DFT results

Q: What does DFT-r2SCAN give for PrCuO2 in No. 166?
A: The temperature coefficient of the conduction band edge at 300 K (fixed lattice) is -0.32 meV/K, the CBM ZPR (fixed lattice) is -109 meV and the fixed-lattice ΔE_CBM(300 K) is -171 meV.